Simulation summary

NbAl5 in P-3m1 | PET-MAD-S 1.6 (machine-learned potential) (remark: without LO-TO splitting) | highest Γ-point phonon frequency: 376 1/cm